DFT results

Formula	Theory	Remark	Ea relative to separately adsorbed reactants [eV]
RuHCl3* + H* → RuCl3* + H2* step on the (110) surface of RuAl with mixed Al/Ru termination	RPBE//rev-vdW-DF2	the path's real top is probably higher; probably too high; only an estimate, as no saddle converged	0.78